First-principles data

r2SCAN+rVV10 run on CsTl2Bi2Cl9 [P-3m1] finished: electron density-of-states effective mass = 2.6 m0, conduction band effective density of states N_c at 300 K = 1e+20 cm^-3, spacing of the two lowest CBs = 0.00 eV, effective mass (holes) = 1.0 m0, hole density-of-states effective mass = 1.5 m0, N_V (300 K) = 4.7e+19 cm^-3
r2SCAN+rVV10 run on C10H18BrNO4S [P21] finished: rate of change of the band gap with pressure = 16.5 meV/GPa, calculated bandgap volume deformation potential α_V = -0.28 eV, calculated a_V (lowest direct gap) = -0.20 eV, incompressibility K = 17.0 GPa
DFT (r2SCAN) run on Hf6BP2 [P-62m] finished: V/N = 17.1 Å^3/atom
r2SCAN+rVV10 run on Cs3Ru2Cl9 [P63/mmc] finished: E_f = -1.57 eV/atom